- bare (111)-oriented copper surface, surface Cu atom (bonded to H and 9 Cu; level with the adsorbate-free surface's top heavy atom; one of 2 alike) beside reacted H2 (split into 2 × H (on Cu)), coverage 1.14 per nm²: RPBE ΔSCF on r2SCAN+rVV10 geometries (remark: other products may be lower) E$_{B}$(Cu 2p3/2) (E$_{F}$ = 0, calibrated to one experimental line) 932.88 eV, copper 2p3/2 core-electron binding energy shift (ΔCEBE) from the same level in the substrate 0.07 eV